As1 Pt1 Sr1 in P-6m2, hexagonal / PET-MAD-S 1.6 (machine-learned potential) / energy of formation: -1.2 eV per atom
Cr1 Rh4 in I4/m, tetragonal / rev-vdW-DF2 (remark: doubtful: it includes the strain energy of another functional's geometry) / energy of formation: 0.0 eV per atom
Ag2 Cd1 S2 Se2 Sn1 in C2, monoclinic / HSE06 / energy of formation: -0.4 eV per atom
In2 N1 P1 Sc4 Y2 in I4/mmm, tetragonal / SevenNet-l3i5 (machine-learned potential) / energy of formation: -1.0 eV per atom